DFT results

r2SCAN meta-GGA predicts that TlInSe₂O₆F₂ (Pm, no. 6) (remark: doubtful: the cell and its end members may not have kept one structure) has a formation energy referenced to the P21/m phases of InSeO₃F and TlSeO₃F of 7.134 meV/atom.